Computed values

isolated Al adatom on Cu(110) under 1.5% biaxial compressive strain
functional: transition-state theory on r2SCAN+rVV10
remark: not checked against measurements
Γ_hop per path in the easiest direction at 25 °C: 2.6e+08 s⁻¹
Γ_hop per path in the easiest direction at 100 °C: 1.8e+09 s⁻¹
Γ_hop per path in the easiest direction at 250 °C: 1.6e+10 s⁻¹
Γ_hop per path in the easiest direction at 400 °C: 5.3e+10 s⁻¹